HSE06 run on orthorhombic LaNi3Zn2 in No. 63, (110)-oriented surface, 6.1 Å slab finished: density of states within about 0.2 eV of the Fermi level = 0.461 states/eV per atom
WC run on HfGeO4 in I41/amd, In substituting for Ge, 1 in 8 finished: net spin moment of the cell = 0.978 μB, largest spin moment on one atom = 0.109 μB
SOGGA11 run on TaCo2Al in Fm-3m, Pd substituting for Ta, 1 in 8 finished: density of states within about 0.4 eV of the Fermi level = 0.753 states/eV per atom, spin polarisation near the Fermi level = 2.94 %, net spin moment of the cell = 10.12 μB, largest spin moment on one atom = 0.656 μB
r2SCAN run on orthorhombic Cs4HBr3 in No. 65 finished: formation energy = -1.6 eV per atom